low-density a-InGaZnO$_{4}$ (ρ = 4.75 g/cm³), Ga atom (bonded to 5 O; to 4 O without the defect; 3.96 Å from the defect) at an O vacancy (charge +2; the missing O was bonded to 1 In, 1 Ga and 1 Zn; nearest metals Zn at 2.0 Å, In at 2.3 Å, Ga at 2.9 Å, Zn at 3.2 Å and Ga at 3.3 Å); LAK on r²SCAN geometries (remark: such values missed their lab check; a learned potential made the glass; the sign means little, as η is near 1); gallium-71 quadrupolar coupling C_Q: -27.7 MHz